Simulation summary

zirconium disulphide, neutral vacancy on the S sublattice (V$_{\mathrm{S}}$) in a sheet, 36-atom simulation cell
functional: PBEsol
remark: doubtful
net spin magnetisation per cell: 0.379 Bohr magnetons
largest on-site spin moment: 0.029 Bohr magnetons